DFT results

Formula, Space group, Case, Theory, Remark, Result
AuCuTlRbI4, "C2, No. 5", +1% uniaxial strain along [100], hybrid DFT (HSE06), -, longest Cu bond length in the first coordination shell 2.827 angstrom; avg. transverse strain ε_T -0.280 %
CaZnGa2Al, I-4m2, -1.5% biaxial strain in the (001) plane, DFT (r2SCAN), without LO-TO splitting, highest Γ-point phonon frequency 288 1/cm